Simulation summary

* Li3Mg2SbTe2 (P63mc): r2SCAN meta-GGA ΔHf -0.97 eV atom⁻¹
* monoclinic GaCoPu (C2/m, No. 12): r2SCAN meta-GGA volume per atom 18.1 Å^3/atom